## BiSb3 (#10)
DFT (r2SCAN) results
shear modulus: 19 GPa
Young's modulus: 47 GPa

## Cu2BeSiSe4 (#121)
DFT (r2SCAN) results
shear modulus: 36 GPa
Young's modulus: 94 GPa